Computed values

## BaPb2S3 [P-3m1]
PBEsol results
remark: doubtful
mean electronic dielectric constant ε∞: 9.595
isotropically averaged refractive index n(λ → ∞): 3.098

## ScTiRu [P-62m]
WC results
density of electronic states g(E) within roughly 0.2 eV on either side of the Fermi level: 1.190 states/eV per atom

## CaZnOS [P63mc], +1.5% uniaxial strain along [11-20]
SCAN+rVV10 results
average volume per atom: 17 Å^3/atom

## V2RhC [R3m]
PBEsol results
average volume per atom: 11 Å^3/atom

## Cd7S4Te3 [Imm2]
PET-MAD-S 1.6 (machine-learned potential) results
Voigt–Reuss–Hill shear modulus: 14.30 GPa
VRH Young's modulus: 39.04 GPa
highest phonon frequency at q = 0 for the cell used in the calculation: 278.2 cm⁻¹
isotropic Poisson ratio (VRH): 0.365
longitudinal wave velocity of the polycrystalline aggregate: 3.572 km s⁻¹
isotropic aggregate VS: 1.648 km s⁻¹

## ordered Rb0.5Na0.5Au2P [I-4]
PBEsol results
softest optical mode frequency at q = 0 (negative if unstable): -43.46 cm⁻¹

## Zr2CSb [R-3m]
PET-OMat-S (machine-learned potential) results
Voigt–Reuss–Hill shear modulus: 40.03 GPa
VRH Young's modulus: 108.4 GPa
elastic stiffness constant C11: 181.5 GPa
elastic stiffness constant C12: 92.97 GPa
elastic stiffness constant C13: 96.73 GPa
elastic stiffness constant C33: 175.5 GPa

## Rb2CdF2I2 [I4/mmm], -1.5% (001) biaxial strain, out-of-plane dimension fixed
SOGGA results
static εr: 7

## Ti6N [P-31m]
PET-OMat-S (machine-learned potential) results
average volume per atom: 15 Å^3/atom

## SnZrCl6 [R-3]
HSEsol results
bulk modulus: 16 GPa

## ordered Mg0.2Hg0.8S0.2Te0.8 [Imm2]
HSEsol results
calculated minimum vertical band gap: 0.204 eV

## ordered CdPbS0.5Se1.5 [P3m1]
r2SCAN results
orientationally averaged effective hole mass (harmonic average): 0.729 m_e

## In5N4P [R3m], uniaxial [0001] strain of -1.5%
r2SCAN-L results
density of electronic states g(E) within roughly 0.2 eV on either side of the Fermi level: 0.069 states/eV per atom

## Sc4YAl3N8 [R3m]
LDA results
remark: doubtful: the gap is so narrow that the bands may be crossed or inverted
calculated bandgap: 0.1 eV

## NbWMo4 [Cmmm]
PBEsol results
remark: without LO-TO splitting
ω_max(Γ): 271 cm⁻¹

## HfHgCu4 [F-43m]
HSE06 results
formation energy per atom: -0.1 eV per atom

## ordered Cd0.5Hg0.5Te [P-4m2]
HSE06 results
remark: doubtful: it includes the strain energy of another functional's geometry
enthalpy of mixing ΔH_mix from the F-43m end members CdTe and HgTe: 5.002 meV/atom

## ZrTi3F8 [R3m]
r2SCAN+rVV10 results
remark: doubtful: it includes the strain energy of another functional's geometry
enthalpy of mixing ΔH_mix from the R3m end members TiF2 and ZrF2: 12.69 meV/atom

## ordered Ba0.5Ca0.5Ga2O4 [Imm2], 5 GPa
HSE06 results
calculated minimum vertical band gap: 5.062 eV

## CsCdYF6 [P312]
r2SCAN results
average electron effective mass: 0.64 m_e

## K2RuClBr5 [I4mm]
PBEsol+DMFT results
calculated bandgap: 0.0 eV

## Ba4SrAu2S7O [Cm], -1.5% biaxial strain in the (100) plane
r2SCAN results
remark: without LO-TO splitting
ω_max(Γ): 464 cm⁻¹

## InGa2As2Sb [Cm]
MACE-MPA-0 (machine-learned potential) results
average volume per atom: 28 Å^3/atom

## CsScTe2 [R3m]
r2SCAN results
average volume per atom: 36 Å^3/atom